KLiZrF6 (space group P312) / DFT (LDA) (remark: without LO-TO splitting) / highest-frequency Γ mode without LO–TO splitting: 586 cm^-1
PtPdTe4 (space group P-3m1) / PET-OMat-S (machine-learned potential) (remark: without LO-TO splitting) / highest-frequency Γ mode without LO–TO splitting: 183 cm^-1